First-principles data

Cu2VO3 (C2/m, No. 12) was studied in r2SCAN+U, where its formation energy equals -1.48 eV per atom.
Within DFT (r2SCAN), KNb4O5F (P4/mmm) is found to have a formation energy of -2.55 eV per atom.